wurtzite AlN (No. 186), Mg_Al–H_i, net spin moment: 1 μB for charge -1, 0 μB for charge -2 by hybrid DFT (HSE06) (remark: one charge is never the lowest (negative U); the pair isn't bound at some charges; such values missed their lab check) -> FWHM at 0 K of the luminescence from electron capture by a centre of charge -1 0.80 eV, PL FWHM (0 K, hole capture, initial charge -2) 0.64 eV
a C vacancy near the interface of SiO2 on 4H-SiC(1-100), 5.6 Å into the 4H-SiC from interface 2, at a site bonded to 4 Si by DFT (r2SCAN) (remark: one site in one model; the same calculation in HSE06 missed its lab check) -> U_eff (q = +1) 0.26 eV, U_eff (q = 0) 0.81 eV, U_eff (q = -1) 0.15 eV
gaseous SiH3(NCO), name: (isocyanato)silane by binary-encounter-Bethe (BEB) theory on G0W0 levels//ωB97X-D3(BJ) (remark: not checked against measurements) -> E(σ_max) for electron-impact ionization 79 eV
In-Ga-Zn oxide (amorphous, 2:3:1 metal atomic ratio), nearest metal to an H on metal at an O vacancy holding one H (charge -1; with two electrons trapped on metals) by HSE06 ΔSCF on r2SCAN geometries (remark: not checked against measurements; a learned potential made the glass; without the cell's charged background, about 0.2 eV higher per unit of positive charge; most sites are probably less stable than at charge +1) -> average In 3d binding energy shift for 5 sites occupied by In, with respect to the In average in the defect-free film -0.09 eV, minimum In 3d core-level shift (CLS) across 5 In sites, referenced to the mean In binding energy in the defect-free film -0.49 eV, shift in In 3d core-electron binding energy (ΔCEBE) from the In average of the film without defects, maximum of 5 indium sites 0.29 eV
amorphous HfO2 on monolayer WSe2, Hf atom (bonded to 6 O at 1.97 to 2.25 Å and 1 F at 2.13 Å; bonded to the added F; 2.3 Å into the amorphous HfO2 from the interface) at an O dangling bond (backed by two Hf) with F in place of the O (charge 0; 1.4 Å into the amorphous HfO2 from the interface) in a stack by r2SCAN ΔSCF on HSE06+D3(BJ) geometries (remark: atoms' shifts narrowly missed their lab check; one small model of the interface; the frozen core made Hf's shifts 21% too large in test molecules) -> Hf 4f BE shift (reference: mean peak position inside the amorphous HfO2, defect absent) 0.21 eV
gaseous ScH(NMe2)2, name: bis(dimethylamido)hydridoscandium by CCSD(T)//ωB97X-D3(BJ) (remark: not checked against measurements) -> IP_vert 8.08 eV, adiabatic ionisation potential (AIP) 7.57 eV, adiabatic electron affinity (AEA) 0.36 eV, anion VDE 0.59 eV
cubic Ir (No. 225), defect pair of ruthenium and off-center oxygen, each replacing one iridium atom,, 108-site supercell, pair separation 2.96 Å, lattice-site separation 2.72 Å, 1 common host neighbor, O coordinated by 3 Ir by RPBE on rescaled r2SCAN geometries (remark: the same calculation in r2SCAN missed its lab check on indium's pairs in Cu and Ag; may include binding to the vacancy beside O) -> binding energy of the complex (positive if association is favoured) -0.095 eV
Bi3SbTe6 (R-3m), interstitial Ta, an ordered alloy by hybrid DFT (HSE06) (remark: a lower state may be missing; a charge may not be stable; a further charge may be stable; this method missed its lab check) -> q_max (stable charge states) 5 e
clean (2×2)-reconstructed InAs(111)B surface, reaction GaCl(g) → GaCl* (adsorption of a growth species), A = 1.92 nm² per surface cell by HSE06-D3(BJ)//r2SCAN+rVV10 (remark: not checked against measurements; a bond of the slab itself opens) -> adsorption energy Ead (more negative means stronger binding) -1.07 eV
clean Ru(0001), band of the up-and-down vibration of H bonded to three Ru (2 modes per cell) at the reacting site after the step H2 → H* + H* (H2 dissociates at a bond to H), in-plane cell area of 1.0 nm² by r2SCAN+rVV10 (remark: not checked against measurements; the product may have lower forms) -> integrated IR absorption intensity per cell, polarised along the surface normal 0.5 km/mol
monoclinic-phase ZrO2 (-111), bare prior to replacing O with 2 F (10.5 per square nanometre), recoil ejection of ZrF from the surface, outward-normal kick to the whole ZrF group incl. shared ligands, 3 Zr-O, 4 Zr-F and 1 F-Zr bonds to the surface, Zr 4.33 Å below the highest atom, 1.33 nm² cell, 0 K, one trajectory, 19.78 eV recoil by r2SCAN molecular dynamics (remark: may be off, as the trajectory didn't conserve energy well) -> potential energy gained by the system at time 84.69 fs 9.31 eV, potential energy gained by the system at time 101.42 fs 10.85 eV, potential energy gained by the system at time 123.56 fs 12.03 eV, potential energy gained by the system at time 160.08 fs 12.26 eV, potential energy gained by the system at time 193.18 fs 12.66 eV, potential energy gained by the system at time 231.7 fs 12.90 eV
interstitial hydrogen near the interface between Si3N4 and Si(111), 0.3 Å into the Si from interface 1, bonded to 1 N at charge +1, bonded to 1 Si at charge -1 by HISS (remark: one site in one model; its depth differs with its charge; the same calculation in HSE06 missed its lab check) -> U_eff (q = 0) -0.11 eV
SiO2(10-10) (α-quartz) hydroxylated with 7.6 vicinal silanols per nm², Al atom (bonded to 3 C, and to O of the surface) of intact adsorbed AlMe3, surface concentration Γ = 0.76 nm⁻² by PBEsol ΔSCF on r2SCAN+rVV10 geometries (remark: not checked against measurements) -> XPS chemical shift of Al 2p3/2 with respect to Al bound to 3 C in gaseous trimethylaluminium -1.42 eV
HfO2 (Pca21), F on O's site next to F on O's site, charge -1, spin 1/2, on the O site with 3 Hf at a mean 2.10 Å and the O site with 4 Hf at a mean 2.18 Å, about C1 symmetry, nucleus: Hf with 6 O at 2.07 to 2.42 Å, with the most spin by DD-PBE0 on HSE06 geometries (remark: this charge is never the stable one; the electron may be partly the host's own) -> spin-up minus spin-down electron count in the atom's Voronoi cell 0.201 electrons
SiHI2* dissociation into SiI2* and H* on Si-terminated Mo3Si(110) with 14.8 preadsorbed F atoms per nm², in-plane cell area 1.35 nm² by rev-vdW-DF2 (remark: this method missed its lab check on clean surfaces' barriers; the layer has a lower arrangement that the search missed; the surface itself rearranges; the layer rearranges into a higher form than its reference, and a lower one may exist; may include a further rebuilding of the surface) -> change in transition-state energy from the clean surface, with both energies relative to the gas 1.68 eV
bare InP(111)A(2×2) slab, reaction As4(g) → As4* (adsorption of a growth species), A = 1.80 nm² per surface cell by HSE06-D3(BJ)//r2SCAN+rVV10 (remark: not checked against measurements) -> adsorption energy Ead (more negative means stronger binding) -0.99 eV
amorphous indium zinc oxide with an atomic In:Zn ratio of 1:5, Zn atom (bonded to 4 O; 3.79 Å from the defect) at interstitial H (charge -1; as H on metal; nearest metals Zn at 1.7 Å, Zn at 1.7 Å, Zn at 1.7 Å, Zn at 3.3 Å and Zn at 3.4 Å) by DFT (r2SCAN) (remark: such values missed their lab check; a learned potential made the glass; usually not the lowest form at this charge) -> zinc-67 quadrupolar coupling C_Q 21.9 MHz, asymmetry parameter η of the electric field gradient tensor 0.46
trigonal Nb2N (No. 162), vacancy-mediated migration of antimony, substituting for Nb, as a complex with a vacant Nb site by RPBE on r2SCAN geometries (remark: the same calculation in r2SCAN missed its lab check) -> Ea for diffusion at constant cv 2.49 eV
Si0.5Ge0.5(100) with Si–OH and Ge–H on every dimer, alternating sides along the dimer row, Hf atom (bonded to 4 Cl, and to O of the surface) of intact adsorbed HfCl4, surface concentration Γ = 0.82 nm⁻² by r2SCAN+rVV10 (remark: one random arrangement of the alloy) -> smallest bonded Hf–Cl distance 2.32 angstrom, maximum bond distance r_max(Hf–Cl) 2.36 angstrom, r(Hf_ads–O_surf) 2.26 angstrom, height along the surface normal, measured from the adsorbate-free slab's topmost heavy atom 1.8 angstrom
In-Ga-Zn oxide (amorphous, 3:1:2 metal atomic ratio), In atom (bonded to 6 O; 3.59 Å from the defect) at interstitial H (charge -1; as H on metal; nearest metals In at 1.8 Å, Zn at 2.0 Å, Ga at 2.7 Å, In at 2.8 Å and Zn at 2.9 Å) by LAK on r2SCAN geometries (remark: such values missed their lab check, which had only other elements; a learned potential made the glass; usually not the lowest form at this charge; includes a lasting rearrangement of the glass) -> ¹¹⁵In C_Q 156 MHz
SiHOC(CH3)(CHC(CH3)(O))(ads) on Rh(100) by rev-vdW-DF2 (remark: some starts fell apart, so it may be short-lived) -> net Bader charge of the adsorbate 0.07 e, work function shift on adsorption at 1 adsorbate per 1.16 nm² -0.58 eV, wavenumber of the stiffest harmonic adsorbate mode 3036 cm⁻¹
cassiterite (SnO2), In_Sn–Nb_Sn, most stable geometry for each charge state by DD-r2SCAN (remark: the supercell may bias an open shell's anisotropy; not checked against measurements) -> dE_f/dε_∥ ((001) biaxial strain, tension positive, charge state +1, EF = E_VBM) -61 meV/%, strain derivative of the defect formation energy under uniaxial tension along [100], charge state +1, Fermi level at the VBM -12 meV/%
reaction RhCl(CO)2* → Rh(CO)2* + Cl* on Si-terminated MnP-type RhSi(011) (axes b < a < c) precovered with 7.6 Cl per nm², in-plane cell area 1.58 nm² by harmonic transition-state theory on rev-vdW-DF2 (remark: this method missed its lab check on clean surfaces' barriers; the layer rearranges into a higher form than its reference, and a lower one may exist; any barrier to entering the layer is left out; may be too fast, as any rise to the separated fragments isn't counted) -> log10(reaction probability per collision from the gas) at 300 °C, site blocking by the layer ignored 0.0
CuAl2 (I4/mcm), free-standing 0.8 nm thick (100) film, 8 atomic layers, both faces Al-terminated and cut 1.09 Å above the next Al layer, with 3.5 H atoms/nm² adsorbed in an ordered layer on the top face by PBEsol on rescaled r2SCAN geometries (remark: this method missed its lab check on elements' work functions) -> average work function of the top and bottom surfaces 4.57 eV